First-principles data

Formula & System & Method & Remark & Charge-state transition level (-/0) under the CBM [eV] & Charge-state transition level (-/0) referenced to the VBM [eV] \\
\hline
N_O in low-density a-InGaZnO$_4$ (5.24 g/cm³) & O site originally coordinated by Ga (1.82 Å), Zn (1.90 Å) and In (2.11 Å) & DFT-HSE06 & a learned potential made the glass; not checked against measurements, and a related check on crystals missed; a single hole may be bound too weakly; one site in one model; includes a lasting rearrangement of the glass & 0.89 & 1.78 \\